DFT results

- the reaction Al(Me-amd)Cl* → Al(Me-amd)* + Cl* on Al/Ru-terminated RuAl(110), Me-amd: N,N'-dimethylacetamidinate: rev-vdW-DF2 Al-Cl distance in the transition state (breaking bond) 2.64 Å, magnitude of the transition state's imaginary frequency (rigid slab) 86 cm-1, net Bader charge on the adsorbate in the transition state 0.59 e, zero-point correction to the forward barrier -0.01 eV
- dissociation of adsorbed AlCl₃ into adsorbed AlCl₂ and Cl on Rh(100): rev-vdW-DF2 (remark: it probably has a faster way to split) Al-Cl distance in the transition state (breaking bond) 2.48 Å, magnitude of the transition state's imaginary frequency (rigid slab) 59 cm-1, net Bader charge on the adsorbate in the transition state 0.16 e, zero-point correction to the forward barrier -0.02 eV
- the reaction AlCl3* → AlCl2* + Cl* on Al/Ni-terminated NiAl(110) precovered with 2.4 acac per nm², 1.64 nm² cell, acac: acetylacetonate: rev-vdW-DF2 (remark: the saddle has no imaginary mode on a rigid slab) Al-Cl distance in the transition state (breaking bond) 2.34 Å, net Bader charge on the adsorbate in the transition state -0.28 e, zero-point correction to the forward barrier 0.00 eV